Calculated properties

At the r²SCAN level, AgTlInAlF6 [F-43m] (remark: doubtful: the cell and its end members may not have kept one structure) shows a mixing enthalpy with respect to Fm-3m AgTl$_2$AlF$_6$ and Fm-3m AgIn$_2$AlF$_6$ of -0.153 meV atom⁻¹.